HSE03 predicts that RbMg4As3 (P4/mmm) (in the RbMg4Sb3 lattice) has a calculated Eg of 1.29 eV. DFT-PBEsol predicts that Mg2Zn2HfSnO8 (C2/m) has an average volume per atom of 11.5 Å3/atom. DFT-PBEsol predicts that LaInF4 (C2/c) has a direction-averaged optical dielectric constant of 2.865 and a static refractive index n(0) averaged over directions of 1.692. DFT-r2SCAN gives CuInSSe (I212121) (-0.75% uniaxial strain along [001]) an average volume per atom of 22.8 Å3/atom. DFT-PBEsol predicts that K2CdZnP2 (P-6m2) has an average volume per atom of 25.7 Å3/atom. DFT-r2SCAN gives Li3Cl2At (Imm2) (-1.2% biaxial strain in the (001) plane) an average volume per atom of 24.9 Å3/atom. DFT-PBEsol predicts that LaCr2SiGeC (P4mm) (remark: doubtful: the cells may be in different spin or electronic states, so their differences needn't come from the stated change) has a highest Γ-point phonon frequency of the simulation cell of 653.4 1/cm. DFT-r2SCAN gives TiTaMnNi (F-43m) (in the TiTaMnIr lattice) a net spin moment of 0.36 μ_B/atom. DFT (LDA) gives Ag2ZnSiSe4 (Pmn2_1) an average electron effective mass of 0.08 mₑ. PET-MAD-S 1.6 (machine-learned potential) predicts that KPbSeI (R3m) has an average volume per atom of 36.2 Å3/atom. HISS+SOC gives Heusler HfPd2Sn an average DOS within approximately ±0.2 eV of the Fermi level of 0.279 states/eV per atom and a Fermi-surface average of vF of 6.681 10⁵ m/s. DFT-r2SCAN predicts that Sr2ZnAl7 (P-4m2) has an average volume per atom of 21.8 Å3/atom. GFN1-xTB (tight binding) predicts that GeBi4Te7 (P-3m1) (applied [1-100]–[0001] shear of +1.5%) has a softest optical mode frequency at q = 0 (negative if unstable) of -154.7 1/cm. DFT-PBEsol predicts that Zn2SiO4 (I-42m) (remark: without LO-TO splitting) has a top zone-centre optical mode of 894 1/cm. In the lab, unstrained BeO (P63mc) shows a refractive index of 1.718 (powder, fired at 1700 C). In the lab, unstrained BeO (wurtzite, P63mc) shows an exciton binding energy of 175 meV, or 0.175 eV. HSE06+BSE predicts that β-BeO (+2.4% (001) biaxial strain, out-of-plane dimension fixed) has a binding energy Eb of the lowest-energy direct exciton of 0.711 eV and an index of refraction n at a wavelength of 589 nm accounting for electron-hole attraction of 1.762. HISS predicts that LaSc2Ga3 (P4/mmm) (-1.6% biaxial strain in the (001) plane) has an average volume per atom of 20.8 Å3/atom.